[HSE06 on r²SCAN geometries] a-InGaZnO4 (cooling rate 270 K/ps), O atom (bonded to 2 Ga and 1 Zn at 1.86 to 1.92 Å), quenched structure 6, no defects (remark: such values missed their lab check; a learned potential made the glass): ¹⁷O quadrupolar coupling constant C_Q = 4.67 MHz